r2SCAN with semicore states run on amorphous indium gallium zinc oxide with an atomic ratio of In:Ga:Zn = 1:1:2, Zn atom (bonded to 4 O at 1.92 to 2.06 Å), defect-free, quenched sample 8 (remark: such values missed their lab check; a learned potential made the glass) finished: nuclear quadrupole coupling constant C_Q of ⁶⁷Zn = 15.1 MHz
PBEsol + Landauer transport run on Mo substituting for Si at the (131) twin boundary in C54 TiSi2, 1.37 solute atoms per nm², with a the shortest axis and c the longest (remark: the same calculation in r2SCAN missed its lab check on pure metals' clean boundaries; may not be converged) finished: additional specific resistance due to the solute = 0.020 fΩ m², RA product = 1.94 fΩ m², electron reflection coefficient R (mean) = 54.7 %, area-normalised Landauer conductance, G/A = 0.2822 ×10¹⁵ S/m²
DFT-r2SCAN run on amorphous indium gallium zinc oxide with an atomic ratio of In:Ga:Zn = 3:1:1, O atom (bonded to 3 In and 1 Ga; 2.77 Å from the defect) at interstitial H (charge -1; as H on metal; nearest metals Zn at 1.6 Å, In at 2.3 Å, In at 2.6 Å, Zn at 3.7 Å and Ga at 3.7 Å) (remark: not checked against measurements; a learned potential made the glass; usually not the lowest form at this charge; includes a lasting rearrangement of the glass; without the cell's charged background, about 0.2 eV higher per unit of positive charge; with the core hole its sign may differ) finished: initial-state O 1s binding energy relative to the average for oxygen in the defect-free film = 0.36 eV, O 1s binding energy shift without final-state effects, relative to the same atom in the absence of the defect = 0.04 eV
HSE06 on r2SCAN geometries run on hydroxylated monoclinic-ZrO2(-111) slab with 4.5 nm⁻² bridging OH, recoil ejection of Zr from the surface, kick along the outward normal to the Zr atom, which has 6 Zr-O bonds to the surface and lies 2.05 Å below the highest atom, 1.33 nm² cell at 0 K (remark: not checked against measurements; the free atom's calculated spin isn't the real one's) finished: single-point removal energy of neutral Zr with no geometry optimization = 23.75 eV
r2SCAN molecular dynamics run on fluorinated anatase TiO2(001), with 4.7 terminal F per nm², recoil ejection of F from the surface, kick along the outward normal to the F atom, which has 1 F-Ti bond to the surface and is outermost, 1.28 nm² cell at 0 K, one trajectory after a recoil of 7.188 eV finished: outward z-displacement of F at time 6.54 fs = 0.54 angstrom, outward z-displacement of F at time 14.17 fs = 1.06 angstrom, outward z-displacement of F at time 23.44 fs = 1.58 angstrom, outward z-displacement of F at time 32.68 fs = 2.00 angstrom, outward z-displacement of F at time 47.93 fs = 2.58 angstrom, outward z-displacement of F at time 62.62 fs = 3.05 angstrom
rev-vdW-DF2 run on AlH3Cl* → AlH3* + Cl* on Al/Ru-terminated RuAl(110) (remark: this method missed its lab check; the saddle is mainly another motion than the bond's breaking) finished: activation energy from the adsorbed reactant = 0.15 eV
DD-RSH-CAM run on ferroelectric orthorhombic HfO2, Re incorporated on the Hf sublattice (Re_Hf) (remark: a further charge may be stable) finished: minimum stable charge q_min = -5 e
DD-r2SCAN run on quartz-type GeO2, Y–Al complex (Y_Ge–Al_Ge), in its lowest form at each charge (remark: not checked against measurements) finished: relaxation volume ΔV_rel of the 0 charge state = 16.1 Å³, biaxial strain coefficient of the formation energy, (001) plane, tensile strain positive, charge state q = 0 = -125 meV/%, lowest slope of formation energy vs. tensile strain among defect orientations, uniaxial stress along [100], charge 0 = -111 meV/%, rate of change of the formation energy with uniaxial-stress tensile strain along [100], q = 0, highest value over orientations = 19 meV/%
ωB97M-V/SMD//B3LYP-D4 run on the second transition state in the aqueous cleavage of the Si-C bond of Si(OH)3-CF3 (a cluster model of a low-k film, as made or after a plasma) by water, 3 further explicit waters, in pure water, associative path; at this point: Si-C breaks and 2 H transfers finished: Wiberg bond order between the central Si and the leaving C = 0.13, charge of the central Si in Knizia's intrinsic atomic orbital scheme = 1.91 e, q_IAO(leaving C) = 0.36 e
ωB97X-D3(BJ) run on bimolecular gas-phase exchange TaH2(CH3O)3 + AlH3 → TaH3(CH3O)2 + AlH2(CH3O) finished: activation entropy at 298 K and 1 bar relative to the separated reactants on the singlet surface = -169.0 J/(mol K), ZPE(TS) − ΣZPE(isolated reactants) for the singlet path = 15.1 kJ/mol
DD-PBE0 on HSE06 geometries run on quartz (SiO2) (space group P3221), Zr–Hf complex (Zr_Si–Hf_Si), charge -1, spin 1/2, about C1 symmetry (remark: a lower, rearranged state exists) finished: total hafnium spin population = 0.22 electrons, total oxygen spin population = 0.31 electrons, total silicon spin population = 0.01 electrons, total zirconium spin population = 0.46 electrons
r2SCAN+rVV10//rev-vdW-DF2 run on solid Cr(C10H12O2)(CO)3 (C10H12O2 has SMILES CC1(c2ccccc2)OCCO1), molecular crystal, space group P-1, 2 formula units per primitive cell (remark: the same calculation in rev-vdW-DF2 missed its lab check on differences between like compounds; melting and decomposition are ignored) finished: log₁₀[p_vap(25 °C)/Pa] = -4.5, log₁₀[p_vap(75 °C)/Pa] = -1.4, log₁₀[p_vap(125 °C)/Pa] = 0.9, log₁₀[p_vap(175 °C)/Pa] = 2.7, sublimation temperature at 1 Torr vapor pressure = 430 K
DFT-r2SCAN run on MoSi2 (space group I4/mmm), brittle cleavage on a (001) plane containing an interstitial hydrogen layer, C11b structure, 2.44 H per nm² or 1 per 4 primitive cells of the plane, neutral cell, cut between atomic planes 1.33 Å apart, with Si outermost on both sides, with H on the relaxed surface after cleaving finished: partial charge on hydrogen from Bader analysis = -0.63 e, shortest hydrogen-silicon distance = 1.49 angstrom, signed perpendicular distance Δz of H above the outermost atom of the host = 1.49 angstrom
DFT-r2SCAN run on O interstitial at the (101) twin boundary in MnP-type NiSi, one solute atom per 1.01 nm² (remark: not checked against measurements; the fracture surfaces are metastable) finished: effect of solute on work of separation, per solute atom, Rice-Wang (positive = cohesion-enhancing, negative = embrittling), ground-state solute site on either fracture surface = -1.43 eV, segregation-induced change in ideal work of fracture per unit area, solute at its most stable site on either fracture surface = -0.23 J/m^2, free-surface segregation energy from its most stable form, which pushes one Ni off its site into an interstice, in bulk NiSi (negative if bound) (solute at its most stable site on either fracture surface) = -3.36 eV
RPBE on r2SCAN+rVV10 geometries run on InSe monolayer, free-standing, with one top-side Se point vacancy and one Sr atom (remark: not checked against measurements; leaving the opening costs more; a lower state that displaces an atom of the sheet isn't counted) finished: ΔE‡ for passage through the sheet from the most stable site = 1.38 eV
HSE06-D3(BJ)//r2SCAN+rVV10 run on H-passivated GaN(0001), except at the reaction site, reaction N2H4(g) + C2H5* → N2H3* + C2H6(g) (exchange with a surface group; the molecule's H atom bonds to the surface group's C atom, and the rest of the molecule stays on the surface) at a surface Ga atom, H on three top atoms in four, a neighbouring Ga bears H, 1.05 nm² cell (remark: not checked against measurements) finished: E_ads before reaction (negative = bound) = -1.95 eV, reaction energy with both reactants and products at infinite separation = -0.53 eV, reaction energy to the adsorbed product state, referenced to the separated reactants, before desorption = -0.67 eV, desorption energy of the volatile product = 0.15 eV